gaseous GeHEt, name: ethylhydridogermanium
functional: ωB97M-V without VV10//ωB97X-D3(BJ)
magnitude of the dipole moment: 0.77 D

two-atom system of uncharged Sn and I in free space, lowest electronic state found, positive if the I end is positive
functional: scalar-relativistic r²SCAN
permanent dipole moment (PDM) at R = 1.4 Å: 2.48 D
permanent dipole moment (PDM) at R = 1.5 Å: 2.51 D
permanent dipole moment (PDM) at R = 1.6 Å: 2.48 D
permanent dipole moment (PDM) at R = 1.8 Å: 2.19 D
permanent dipole moment (PDM) at R = 2 Å: 1.59 D
permanent dipole moment (PDM) at R = 2.2 Å: 0.74 D

two-atom system of uncharged Li and Fe in free space, lowest electronic state found, positive if the Fe end is positive
functional: scalar-relativistic r²SCAN
permanent dipole moment (PDM) at R = 1.3 Å: -1.81 D
permanent dipole moment (PDM) at R = 1.4 Å: -2.05 D
permanent dipole moment (PDM) at R = 1.5 Å: -2.26 D
permanent dipole moment (PDM) at R = 1.6 Å: -2.40 D
permanent dipole moment (PDM) at R = 1.8 Å: -2.58 D
permanent dipole moment (PDM) at R = 2 Å: -2.79 D

gaseous RhH2(SiHCl2)(CO)3
functional: ωB97X-D3(BJ)
permanent electric dipole moment (μ): 4.08 D

gaseous O3, name: ozone
functional: ωB97M-V without VV10//ωB97X-D3(BJ)
remark: spin-contaminated
magnitude of the dipole moment: 0.57 D
static isotropic electronic polarizability α_iso: 2.76 Å3

gaseous SeMe(SH)
functional: PBE0-D3(BJ)
magnitude of the dipole moment: 1.70 D
HOMO energy level: -6.67 eV
calculated HOMO-LUMO energy gap: 5.54 eV
zero-point vibrational energy (ZPVE): 123.3 kJ mol⁻¹
standard entropy S° at 298 K: 316 J/(mol K)
calculated harmonic wavenumber of the strongest IR absorption band: 312 1/cm

gaseous Al(NMe2)
functional: PBE0-D3(BJ)
magnitude of the dipole moment: 1.20 D
HOMO energy level: -6.14 eV
calculated HOMO-LUMO energy gap: 4.86 eV
zero-point vibrational energy (ZPVE): 213.4 kJ mol⁻¹
standard entropy S° at 298 K: 304 J/(mol K)
calculated harmonic wavenumber of the strongest IR absorption band: 2976 1/cm

an isolated pair of neutral K and Re atoms, lowest electronic state found, positive if the Re end is positive
functional: scalar-relativistic r²SCAN
permanent dipole moment (PDM) at R = 2.2 Å: -6.14 D
permanent dipole moment (PDM) at R = 2.4 Å: -6.49 D
permanent dipole moment (PDM) at R = 2.6 Å: -6.81 D
permanent dipole moment (PDM) at R = 2.8 Å: -7.16 D

gaseous Ir(HCOO)(CO)3
functional: ωB97X-D3(BJ)
permanent electric dipole moment (μ): 2.27 D

two-atom system of uncharged P and Ni in free space, lowest electronic state found, positive if the Ni end is positive
functional: scalar-relativistic r²SCAN
permanent dipole moment (PDM) at R = 1.8 Å: 2.06 D

gaseous TaBr5
functional: PBE0-D3(BJ)
magnitude of the dipole moment: 0.00 D
HOMO energy level: -8.23 eV
calculated HOMO-LUMO energy gap: 4.51 eV
zero-point vibrational energy (ZPVE): 11.2 kJ mol⁻¹
standard entropy S° at 298 K: 447 J/(mol K)
calculated harmonic wavenumber of the strongest IR absorption band: 255 1/cm

gaseous ZnMe(OSiMe3)
functional: PBE0-D3(BJ)
magnitude of the dipole moment: 1.54 D
HOMO energy level: -7.54 eV
calculated HOMO-LUMO energy gap: 6.95 eV
zero-point vibrational energy (ZPVE): 395.3 kJ mol⁻¹
standard entropy S° at 298 K: 477 J/(mol K)
calculated harmonic wavenumber of the strongest IR absorption band: 1026 1/cm

gaseous SbF2Br, name: bromodifluoroantimony
functional: ωB97M-V without VV10//ωB97X-D3(BJ)
magnitude of the dipole moment: 3.20 D

gaseous Ta(NMe2)5
functional: PBE0-D3(BJ)
magnitude of the dipole moment: 0.72 D
HOMO energy level: -5.47 eV
calculated HOMO-LUMO energy gap: 5.19 eV
zero-point vibrational energy (ZPVE): 1076.7 kJ mol⁻¹
standard entropy S° at 298 K: 671 J/(mol K)
calculated harmonic wavenumber of the strongest IR absorption band: 2969 1/cm

two-atom system of uncharged Ag and Os in free space, lowest electronic state found, positive if the Os end is positive
functional: scalar-relativistic r²SCAN
permanent dipole moment (PDM) at R = 1.5 Å: 0.21 D
permanent dipole moment (PDM) at R = 1.6 Å: -0.05 D
permanent dipole moment (PDM) at R = 1.8 Å: 0.00 D
permanent dipole moment (PDM) at R = 2 Å: -0.57 D
permanent dipole moment (PDM) at R = 2.2 Å: -0.95 D
permanent dipole moment (PDM) at R = 2.4 Å: -1.24 D

two-atom system of uncharged Cl and Ni in free space, lowest electronic state found, positive if the Ni end is positive
functional: scalar-relativistic r²SCAN
permanent dipole moment (PDM) at R = 0.5 Å: -1.68 D
permanent dipole moment (PDM) at R = 0.6 Å: 1.30 D
permanent dipole moment (PDM) at R = 0.7 Å: 0.58 D
permanent dipole moment (PDM) at R = 0.8 Å: 0.62 D
permanent dipole moment (PDM) at R = 0.9 Å: 1.26 D
permanent dipole moment (PDM) at R = 1 Å: 1.97 D